FrK₂NbO₄ (I4̄2m, No. 121)
functional: SCAN+rVV10
remark: doubtful: it includes the strain energy of another functional's geometry
formation energy from the elements: -2.45 eV/atom

Zr₂HfRh₃ (Immm, No. 71)
functional: r²SCAN
volume: 17.9 A^3/atom